Simulation summary

* CuFeZr$_{2}$ (No. 123): r²SCAN avg. Bader vol. (Zr) 15.2 Å^3, avg. Bader vol. (Fe) 18.5 Å^3, avg. Bader vol. (Cu) 19.0 Å^3
* Ti$_{2}$O$_{3}$ (No. 71): r2SCAN+U avg. Bader vol. (Ti) 8.2 Å^3, avg. Bader vol. (O) 13.4 Å^3